Relaxed structures from a DFT study of Li on Ga's site next to P on N's site in GaN (P63mc)

They can include metastable forms, forms that only their symmetry keeps from distorting, and reference structures, such as a clean host or a free molecule. Many lattices were held, and may come from another functional. Learned potentials proposed many of the starting structures, and made any amorphous part.

A supercell with the defect (77 Ga, 1 Li, 77 N and 1 P atoms, charge -2), relaxed in r2SCAN:
156
Lattice="11.1438 -2.7574 5.1846 -1.592 -8.2721 10.3692 6.3679 -5.5148 -10.3692" pbc="T T T"
N 8.003 -6.496 -8.412
Ga 6.364 -7.331 -7.789
N 9.549 -7.363 -5.821
N 12.709 -7.35 -5.822
N 6.362 -7.344 -5.83
N 4.735 -4.618 -5.772
Ga 6.374 -9.184 -5.201
Ga 4.766 -6.451 -5.166
Ga 7.96 -6.45 -5.168
Ga 11.138 -6.438 -5.184
N 6.39 -9.181 -3.266
N 6.363 -3.68 -3.26
N 15.871 -9.251 -3.231
N 9.547 -9.194 -3.228
N 12.717 -9.2 -3.23
N 4.773 -6.447 -3.218
N 7.949 -6.44 -3.22
N 11.107 -6.435 -3.231
N 14.246 -6.441 -3.227
N 3.178 -3.675 -3.218
Ga 4.783 -10.079 -2.603
Ga 7.949 -10.115 -2.586
Ga 11.132 -10.117 -2.589
Ga 14.3 -10.143 -2.596
Ga 6.363 -7.366 -2.573
Ga 9.533 -7.358 -2.584
Ga 12.689 -7.357 -2.591
Ga 4.778 -4.599 -2.603
Ga 7.952 -4.592 -2.609
Ga 15.794 -7.422 -2.544
N 6.5 -12.941 -0.736
N 4.782 -9.961 -0.734
N 7.964 -4.587 -0.656
N 11.146 -4.602 -0.653
N 7.962 -10.112 -0.634
N 11.143 -10.109 -0.635
N 14.316 -10.115 -0.642
N 9.552 -7.354 -0.632
N 12.722 -7.354 -0.633
N 3.165 -7.329 -0.632
N 6.389 -7.333 -0.629
N 4.786 -4.602 -0.646
N 3.197 -1.864 -0.631
Li 4.78 -11.947 -0.529
Ga 7.93 -11.972 -0.006
Ga 11.156 -11.951 0.006
Ga 14.326 -11.953 -0.011
Ga 3.225 -9.209 -0.008
Ga 6.337 -9.209 -0.005
Ga 9.54 -9.198 0.006
Ga 12.732 -9.191 0.007
Ga 4.779 -6.444 -0.008
Ga 7.962 -6.422 0.001
Ga 11.137 -6.433 0.007
Ga 14.309 -6.429 0.018
Ga 3.193 -3.685 -0.006
Ga 6.372 -3.677 -0.005
Ga 1.598 -0.88 -0.009
P 4.774 -11.95 1.7
N 14.321 -11.939 1.922
N 3.201 -3.701 1.948
N 6.38 -3.673 1.95
N 9.563 -3.687 1.916
N 9.566 -14.713 1.953
N 8.041 -11.955 1.961
N 11.18 -11.944 1.957
N 9.557 -9.188 1.96
N 12.737 -9.186 1.958
N 3.152 -9.121 1.956
N 6.405 -9.124 1.961
N 1.572 -6.408 1.951
N 4.782 -6.425 1.952
N 7.981 -6.407 1.953
N 11.145 -6.431 1.958
Ga 6.491 -12.936 2.64
Ga 9.601 -12.873 2.594
Ga 12.762 -12.873 2.598
Ga 7.953 -10.117 2.585
Ga 11.147 -10.11 2.594
Ga 14.324 -10.12 2.607
Ga 4.777 -9.969 2.639
Ga 3.167 -7.313 2.586
Ga 6.391 -7.316 2.592
Ga 9.555 -7.349 2.593
Ga 12.733 -7.35 2.601
Ga 1.587 -4.576 2.581
Ga 4.792 -4.596 2.592
Ga 7.981 -4.577 2.602
Ga 11.146 -4.583 2.594
Ga 3.209 -1.87 2.59
Ga 6.385 -1.834 2.598
N 14.203 -15.694 4.446
N 12.745 -12.869 4.549
N 1.597 -10.113 4.54
N 7.959 -10.111 4.549
N 11.141 -10.111 4.548
N 9.553 -7.353 4.547
N 3.182 -7.341 4.54
N 6.368 -7.35 4.549
N 1.596 -4.586 4.528
N 4.777 -4.597 4.546
N 7.952 -4.616 4.549
N 11.143 -4.588 4.546
N 6.405 -12.888 4.597
N 9.566 -12.869 4.552
N 4.772 -10.069 4.596
N 12.728 -7.344 4.551
Ga 4.773 -11.95 5.128
Ga 12.769 -14.729 5.176
Ga 11.165 -11.957 5.186
Ga 7.979 -11.947 5.197
Ga 3.169 -9.175 5.2
Ga 6.376 -9.183 5.198
Ga 9.552 -9.191 5.181
Ga 12.73 -9.182 5.184
Ga 1.592 -6.421 5.172
Ga 4.775 -6.433 5.185
Ga 7.959 -6.433 5.184
Ga 11.141 -6.412 5.183
Ga 3.187 -3.681 5.187
Ga 6.376 -3.672 5.179
Ga 9.551 -3.631 5.174
N 7.964 -11.943 7.147
N 11.143 -11.947 7.139
N 3.171 -9.185 7.149
N 6.367 -9.199 7.146
N 9.55 -9.191 7.133
N 7.946 -6.462 7.136
N 1.609 -6.42 7.106
N 4.771 -6.438 7.136
N 11.137 -6.425 7.136
Ga 9.553 -12.87 7.77
Ga 12.749 -12.874 7.765
Ga 1.58 -10.105 7.795
Ga 4.765 -10.119 7.762
Ga 7.963 -10.107 7.779
Ga 11.142 -10.109 7.771
Ga 0.028 -7.366 7.764
Ga 6.356 -7.363 7.775
Ga 9.553 -7.351 7.77
Ga 3.174 -7.347 7.793
N 4.776 -10.116 9.715
N 7.965 -10.105 9.725
N 11.145 -10.109 9.721
N 6.373 -7.353 9.716
N 9.557 -7.351 9.72
N 3.217 -7.349 9.738
Ga 11.145 -11.954 10.352
Ga 7.964 -11.95 10.352
Ga 3.181 -9.189 10.364
Ga 6.362 -9.189 10.353
Ga 9.555 -9.188 10.379
N 11.144 -11.968 12.288
N 6.358 -9.179 12.287
N 9.558 -9.187 12.318
Ga 7.942 -10.119 12.945
